We ran DFT-r2SCAN on CsMoO6I in Pna21 and found that its avg. Bader charge (Cs) is 0.92 e, its avg. Bader charge (Mo) is 2.80 e, its avg. Bader charge (I) is 2.71 e and its avg. Bader charge (O) is -1.07 e. We ran DFT-r2SCAN on Sr2CaBiO6 in P21/c and found that its avg. Bader charge (Sr) is 1.63 e, its avg. Bader charge (Ca) is 1.58 e, its avg. Bader charge (Bi) is 2.60 e and its avg. Bader charge (O) is -1.24 e. We ran r2SCAN+rVV10 on Ag6Br5F in P3m1 and found that its avg. Bader charge (Ag) is 0.48 e, its avg. Bader charge (Br) is -0.43 e and its avg. Bader charge (F) is -0.75 e. When MgBe2Te3 in Cc is calculated with r2SCAN+rVV10, the avg. Bader charge (Mg) is 1.59 e, the avg. Bader charge (Be) is 1.55 e and the avg. Bader charge (Te) is -1.57 e. We ran r2SCAN+rVV10 on C13H11Cl3O2S4Zn in P-1 and found that its avg. Bader charge (Zn) is 1.11 e, its avg. Bader charge (H) is 0.09 e, its avg. Bader charge (C) is 0.04 e, its avg. Bader charge (O) is -1.24 e, its avg. Bader charge (S) is 0.10 e and its avg. Bader charge (Cl) is -0.20 e. We ran r2SCAN+rVV10 on C20H24N2O14Rb2 in P-1 and found that its avg. Bader charge (Rb) is 0.90 e, its avg. Bader charge (C) is 0.50 e, its avg. Bader charge (O) is -1.26 e, its avg. Bader charge (N) is -1.26 e and its avg. Bader charge (H) is 0.35 e. When ThCuKSeS2 in Cmcm is calculated with r2SCAN+rVV10, the avg. Bader charge (K) is 0.83 e, the avg. Bader charge (Cu) is 0.36 e, the avg. Bader charge (Th) is 2.29 e, the avg. Bader charge (Se) is -1.09 e and the avg. Bader charge (S) is -1.19 e. We ran r2SCAN+rVV10 on KH3Se2O6 in Pbcn and found that its avg. Bader charge (K) is 0.88 e, its avg. Bader charge (H) is 0.65 e, its avg. Bader charge (Se) is 2.09 e and its avg. Bader charge (O) is -1.17 e. We ran r2SCAN+U on Ru2NiTlO8 in C2/m and found that its avg. Bader charge (Tl) is 0.92 e, its avg. Bader charge (Ni) is 1.43 e, its avg. Bader charge (Ru) is 2.19 e and its avg. Bader charge (O) is -0.84 e. We ran DFT-r2SCAN on Pd2CaSr in P4/mmm and found that its avg. Bader charge (Sr) is 1.29 e, its avg. Bader charge (Ca) is 1.34 e and its avg. Bader charge (Pd) is -1.32 e. When ZrPr2Se5 in Pnma is calculated with DFT-r2SCAN, the avg. Bader charge (Pr) is 1.89 e, the avg. Bader charge (Zr) is 2.04 e and the avg. Bader charge (Se) is -1.16 e. When Fe2La3Si7 in Cmmm is calculated with DFT-r2SCAN, the avg. Bader charge (La) is 1.41 e, the avg. Bader charge (Fe) is -0.43 e and the avg. Bader charge (Si) is -0.48 e. We ran r2SCAN+rVV10 on LiSn2IBr4 in C2/m and found that its avg. Bader charge (Li) is 0.91 e, its avg. Bader charge (Sn) is 1.16 e, its avg. Bader charge (I) is -0.53 e and its avg. Bader charge (Br) is -0.67 e. We ran DFT-r2SCAN on VLiRb2O4 in Cmc21 and found that its avg. Bader charge (Rb) is 0.86 e, its avg. Bader charge (Li) is 0.89 e, its avg. Bader charge (V) is 2.20 e and its avg. Bader charge (O) is -1.21 e. We ran DFT-r2SCAN on BaZr(IO3)6 in P-1 and found that its avg. Bader charge (Ba) is 1.71 e, its avg. Bader charge (Zr) is 2.76 e, its avg. Bader charge (I) is 2.72 e and its avg. Bader charge (O) is -1.15 e. We ran r2SCAN+rVV10 on C12H16OSe2 in P-1 and found that its avg. Bader charge (C) is 0.01 e, its avg. Bader charge (H) is 0.05 e, its avg. Bader charge (O) is -1.14 e and its avg. Bader charge (Se) is 0.11 e. We ran DFT-r2SCAN on Fe2Sb in P4/nmm and found that its avg. Bader charge (Fe) is 0.16 e and its avg. Bader charge (Sb) is -0.32 e. We ran DFT-r2SCAN on Ga2CaSr in Cmcm and found that its avg. Bader charge (Sr) is 1.29 e, its avg. Bader charge (Ca) is 1.34 e and its avg. Bader charge (Ga) is -1.32 e. When AcIO4 in P21/c is calculated with DFT-r2SCAN, the avg. Bader charge (Ac) is 2.36 e, the avg. Bader charge (I) is 2.67 e and the avg. Bader charge (O) is -1.26 e. When CaSr2O3 in P-3m1 is calculated with DFT-r2SCAN, the avg. Bader charge (Sr) is 1.52 e, the avg. Bader charge (Ca) is 1.54 e and the avg. Bader charge (O) is -1.53 e. We ran DFT-r2SCAN on Ca2PdGa12 in P4/mmm and found that its avg. Bader charge (Ca) is 1.38 e, its avg. Bader charge (Pd) is -0.97 e and its avg. Bader charge (Ga) is -0.15 e. When TlCs3Te2O8 in P-3m1 is calculated with DFT-r2SCAN, the avg. Bader charge (Cs) is 0.89 e, the avg. Bader charge (Tl) is 0.88 e, the avg. Bader charge (Te) is 3.08 e and the avg. Bader charge (O) is -1.21 e. When Ga7S10 in R32 is calculated with DFT-r2SCAN, the avg. Bader charge (Ga) is 1.25 e and the avg. Bader charge (S) is -0.88 e. When Ru2Ta6Ti in C2/m is calculated with DFT-r2SCAN, the avg. Bader charge (Ti) is 1.28 e, the avg. Bader charge (Ta) is 0.28 e and the avg. Bader charge (Ru) is -1.47 e.